self-trapped-hole peroxide state (q = +2) in amorphous InGaZnO4, charge +2, as a peroxide ion, with O bonded to Ga at 1.99 Å, In at 2.40 Å, and O bonded to Ga at 1.92 Å, Zn at 2.12 Å, Zn at 2.41 Å by r2SCAN meta-GGA (remark: a learned potential made the glass; the holes would rather be in the valence band) → bond length d(O-O) 1.505 Å, ω_max of the defect (harmonic, host fixed) 837 cm^-1, mean atoms-in-molecules (AIM) charge of that oxygen -0.71 e
α-cristobalite SiO2(101) with 4.9 Q³ silanols/nm², Hf atom (in C6H20HfN3O3Zr; bonded to 2 O and 3 N) of the adsorbed product of the step Zr-O-H* + Hf(NMe2)4 → Zr-O-Hf(NMe2)3* + HNMe2 (earlier: ZrCl4 binds at O-H and loses Cl as HCl, then H2O replaces the grafted group's Cl with OH, releasing HCl (three times)), at a coverage of 0.61/nm² by PBEsol ΔSCF on r2SCAN+rVV10 geometries (remark: not checked against measurements; the product may have lower forms; less sure for a transition metal in a compound) → ΔEb(Hf 4f7/2) with respect to Hf with 4 N nearest neighbors in gaseous Hf[N(CH3)2]4 0.57 eV
adsorbed Al(CH3) on the (0001) surface of ruthenium, 1.02 nm² surface supercell by RPBE//rev-vdW-DF2 (remark: not checked against measurements; at best metastable in rev-vdW-DF2; a forced packing, past saturation) → average formation energy per adsorbate at a coverage of 12.8 nm⁻², relative to bulk Al and gas-phase CH4 and H2 0.71 eV, average formation energy per adsorbate at a coverage of 13.8 nm⁻², relative to bulk Al and gas-phase CH4 and H2 1.18 eV
diamond cubic Si [Fd-3m], Au on Si's site next to Te on Si's site, net spin 2 μB at charge +1 and 1 μB at charge 0 by HSE06 hybrid DFT (remark: the spin is unsure; such values missed their lab check) → energy released on relaxing charge state +1 from the equilibrium geometry of charge state 0 to its own 0.16 eV, mean number of phonons emitted (Huang–Rhys factor) on relaxing in charge state +1 from the charge 0 geometry 11, effective phonon energy at charge +1, +1/0 configuration coordinate 14 meV, energy released on relaxing charge state 0 from the equilibrium geometry of charge state +1 to its own 0.16 eV, mean number of phonons emitted (Huang–Rhys factor) on relaxing in charge state 0 from the charge +1 geometry 11, effective phonon energy at charge 0, +1/0 configuration coordinate 14 meV